(2,4-dimethylpentadienyl)(ethylcyclopentadienyl)ruthenium adsorbed on a full inhibitor layer of butanal (bound by butanal → C4H7O* + ½ H2; 3.8 per nm²) on pristine Ru(0001) (supercell area 1.57 nm², p_gas = 10 Pa) was studied in transition-state theory on rev-vdW-DF2//r²SCAN+rVV10 (remark: not checked against measurements; with estimated vibrations), where its base-10 logarithm of the equilibrium fractional coverage of the intact adsorbate at 250 °C, without reactions equals -10.0.
MoCl5 adsorbed on a full inhibitor layer of 3-hexyne (bound by hexyne → C6H9* + ½ H2; 3.3 per nm²) on pristine Mo(110) (supercell area 1.54 nm², p_gas = 10 Pa) was studied in transition-state theory on rev-vdW-DF2//r²SCAN+rVV10 (remark: not checked against measurements; each molecule is taken to wait as the bound ion; the adsorbed precursor is ionized, so this holds only at about one per cell; with estimated vibrations), where its base-10 logarithm of the equilibrium fractional coverage of the intact adsorbate at 400 °C, without reactions equals -4.2.
Tetrakis(dimethylamido)hafnium adsorbed on a full inhibitor layer of 1,2,4-triazole (bound by triazole + NH2* → C2H2N3* + NH3; 3.4 per nm²), less one molecule per cell, on a-Si3N4 with an areal density of 4.3 per nm² for NH2 and 4.3 per nm² for NH (supercell area 1.16 nm², p_gas = 10 Pa) was studied in transition-state theory on HSE06-D3(BJ)//r²SCAN+rVV10 (remark: not checked against measurements; one patch of a glass that a learned potential made; the slab has a lower form; with estimated vibrations), where its base-10 logarithm of the equilibrium fractional coverage of the intact adsorbate at 250 °C, without reactions equals -7.7.
Within transition-state theory on r²SCAN+rVV10, Mo(CO)6 adsorbed on a full inhibitor layer of benzaldehyde (bound by benzaldehyde → C7H5O* + ½ H2; 2.0 per nm²), less one molecule per cell, on bare W(110) (1.48 nm² cell, gas at 10 Pa) (remark: not checked against measurements; the adsorbed molecule has taken so much charge that it has all but reacted; with estimated vibrations) is found to have a base-10 logarithm of the equilibrium fractional coverage of the intact adsorbate at 250 °C, without reactions of 0.0.
Within transition-state theory on optB88-vdW//r²SCAN+rVV10, tetrakis(dimethylamido)hafnium adsorbed on a full inhibitor layer of butanethiol (bound by BuSH → C4H9S* + ½ H2; 6.1 per nm²) on bare Cu(111) (1.48 nm² cell, gas at 10 Pa) (remark: not checked against measurements; with estimated vibrations) is found to have a base-10 logarithm of the equilibrium fractional coverage of the intact adsorbate at 250 °C, without reactions of -9.2.
Within transition-state theory on r²SCAN+rVV10, dimethylbis(methylcyclopentadienyl)hafnium adsorbed on amorphous WO3 with 4.1 OH/nm² (model of the native oxide on W) (supercell area 1.46 nm², p_gas = 10 Pa) (remark: not checked against measurements; one patch of a glass that a learned potential made) is found to have a base-10 logarithm of the equilibrium fractional coverage of the intact adsorbate at 250 °C, without reactions of -5.2.
Within transition-state theory on rev-vdW-DF2//r²SCAN+rVV10, tetrakis(dimethylamido)hafnium adsorbed on a full inhibitor layer of ethanol (bound by EtOH → C2H5O* + ½ H2; 6.7 per nm²), less one molecule per cell, on bare TiN(100) (1.78 nm² cell, gas at 10 Pa) (remark: not checked against measurements; with estimated vibrations) is found to have a base-10 logarithm of the equilibrium fractional coverage of the intact adsorbate at 250 °C, without reactions of -10.5.
(ethylcyclopentadienyl)(pyrrolyl)ruthenium adsorbed on non-crystalline Ta2O5 with 4.7 surface OH groups per square nanometer (supercell area 1.27 nm², p_gas = 10 Pa) was studied in transition-state theory on HSE06-D3(BJ)//r²SCAN+rVV10 (remark: not checked against measurements; one patch of a glass that a learned potential made; the slab has a lower form), where its base-10 logarithm of the equilibrium fractional coverage of the intact adsorbate at 250 °C, without reactions equals 0.0.
Within transition-state theory on HSE06-D3(BJ)//r²SCAN+rVV10, B2H6 adsorbed on dried non-crystalline SiO2 featuring exposed, strained Si sites and free OH groups at an areal density of 1.4 nm⁻² (supercell area 1.45 nm², p_gas = 10 Pa) (remark: not checked against measurements; one patch of a glass that a learned potential made; the slab has a lower form) is found to have a base-10 logarithm of the equilibrium fractional coverage of the intact adsorbate at 250 °C, without reactions of -6.4.
HfI4 adsorbed on a full inhibitor layer of butanethiol (bound by BuSH + OH* → C4H9S* + H2O; 3.3 per nm²) on non-crystalline HfO2 with 6.7 surface OH groups per square nanometer (supercell area 1.19 nm², p_gas = 10 Pa) was studied in transition-state theory on r²SCAN+rVV10 (remark: not checked against measurements; one patch of a glass that a learned potential made; with estimated vibrations), where its base-10 logarithm of the equilibrium fractional coverage of the intact adsorbate at 250 °C, without reactions equals -2.9.
Within transition-state theory on rev-vdW-DF2//r²SCAN+rVV10, bis(cyclopentadienyl)cobalt adsorbed on pristine Co(0001) (supercell area 0.84 nm², p_gas = 10 Pa) (remark: this method missed its lab check on desorption; crowded by its periodic images; the adsorbed molecule has a nearly broken bond) is found to have a base-10 logarithm of the equilibrium fractional coverage of the intact adsorbate at 250 °C, without reactions of -0.3.
(ethylcyclopentadienyl)(pyrrolyl)ruthenium adsorbed on non-crystalline Al2O3 with 7.2 surface OH groups per square nanometer (supercell area 1.11 nm², p_gas = 10 Pa) was studied in transition-state theory on rev-vdW-DF2//r²SCAN+rVV10 (remark: not checked against measurements; one patch of a glass that a learned potential made; the slab has a lower form), where its base-10 logarithm of the equilibrium fractional coverage of the intact adsorbate at 250 °C, without reactions equals 0.0.